Simulation summary

formula & symmetry & system & functional & remark & result \\
\hline
OsCs2Cl5Br & I4mm & S_Br center, 1 in 4 & DFT-r2SCAN & - & M_tot per cell 9 μ_B; maximum spin magnetic moment on a single atom 1.454 μ_B \\
Cu3N & Pm-3m & Rh substituting for Cu, 1 in 24 & DFT-HSE06 & doubtful: the run may have ended in a false, metastable or unconverged electronic or spin state & calculated highest occupied to lowest unoccupied eigenvalue gap 0.000 eV \\
HfSeTe & P3m1 & As_Se center (site 1 of 4), 1 in 16 & r2SCAN+D3(BJ) & - & mean density of states in a window of roughly ±0.4 eV centred on EF 0.175 states/eV per atom \\
Pt3RhZr2Si4 & P-4m2 & v_Rh^× center, 40-atom cell, from the pure elements & DFT-PBEsol & - & E_f 2.42 eV \\
Ag5Al & - & (10-10) film, about 9 Å thick ({11-20} on the underlying hexagonal axes), with Au for the outermost Ag & DFT (LDA) & - & mean density of states in a window of roughly ±0.2 eV centred on EF 0.343 states/eV per atom \\
In3Te (110) surface & P4/mmm & 13.9 Å film & DFT-PBEsol & - & mean density of states in a window of roughly ±0.2 eV centred on EF 0.393 states/eV per atom \\
Ag3AsO4 & P-1 & Ag_i^× center, 32-atom cell & DFT-r2SCAN & - & calculated highest occupied to lowest unoccupied eigenvalue gap 0.000 eV \\
PbHgTe2 & P4/mmm & - & DFT-PBEsol & - & volume per atom 30.4 Å3/atom \\
NiLa3Si3 (010) surface & Imm2 & 4.3 Å film & DFT-r2SCAN & - & γ_surf 1.26 J/m2 \\
Pt2Ti4SiGe3 & Amm2 & - & DFT-PBEsol & - & bulk modulus 168 GPa \\
Ga3RhY2 & P6_3/mmc & - & PBEsol+DMFT & - & max. long-lived d moment (PM state) 0.069 μ_B; largest equal-time local magnetic moment of any d shell 1.220 μ_B; quasiparticle mass enhancement factor m*/mb 1.032 \\
V9S8 & P1 & - & DFT-HSE06 & doubtful: the average over energy may be far from the value at the Fermi level itself, and can even change the other way & mean density of states in a window of roughly ±0.4 eV centred on EF 0.407 states/eV per atom \\